Calculated properties

When La3Ti/amorphous HfO2 is calculated with r²SCAN (remark: a learned potential made the glass), the vacuum WF of the gate electrode with the dielectric removed is 2.74 eV.
When Ir3Ta/amorphous ZrO2 is calculated with r²SCAN (remark: a learned potential made the glass), the vacuum WF of the gate electrode with the dielectric removed is 4.60 eV and the unrelaxed W_ad is 2.77 J/m^2.
We ran r²SCAN on Ti3Mo on amorphous Al2O3 (remark: a learned potential made the glass) and found that its vacuum WF of the gate electrode with the dielectric removed is 3.58 eV and its unrelaxed W_ad is 3.70 J/m^2.
We ran r²SCAN on Ba3Zr on amorphous HfO2 (remark: a learned potential made the glass) and found that its vacuum WF of the gate electrode with the dielectric removed is 2.41 eV.